First-principles data

[optB88-vdW] InSe in C2/m, (100)-plane biaxial strain: +1.5%, cell clamped out of plane (remark: doubtful: it relaxed to a cell whose proportions differ from the given one's by over 8%): total energy per atom referenced to zero strain = 2.481 meV per atom, average in-plane stress (tensile positive) = 0.972 GPa
[PET-OMat-S (machine-learned potential)] V5Ni in P2/m, (001)-plane biaxial strain: +1.5%, cell clamped out of plane: total energy per atom referenced to zero strain = 6.962 meV per atom, average in-plane stress (tensile positive) = 5.590 GPa
[r2SCAN meta-GGA] AgBi3S6 in P-1, uniaxial strain ∥ [010]: +1.6%: total energy per atom referenced to zero strain = 1.397 meV per atom, tension-positive uniaxial stress = 1.149 GPa
[DFT-LDA] Al2NP in P-4m2, -2.4% uniaxial strain along [100], other dimensions held: total energy per atom referenced to zero strain = 5.379 meV per atom, tension-positive uniaxial stress = -4.926 GPa, direction-averaged Drude plasma frequency = 2.041 eV, product of resistivity and electron mean free path, averaged over directions = 56.49 10⁻¹⁶ Ω m²